Computed values

[HSE06 + Boltzmann transport with a constant mean free path] Pd5GaAs [P4/mmm], structure optimized with r2SCAN (remark: the same calculation in r2SCAN missed its lab check): 1/(e·abs(mean R_H)) at 295 K = 2.98 ×10²² cm⁻³, Hall mobility at 295 K divided by the mean free path in nm = 0.536 cm²/Vs
[CCSD(T)//ωB97X-D3(BJ)] the gas-phase dissociative ionization e⁻ + Hf(SH)4 → Hf(SH)3⁺ + SH + 2 e⁻ (remark: not checked against measurements): thermochemical threshold at 0 K = 11.09 eV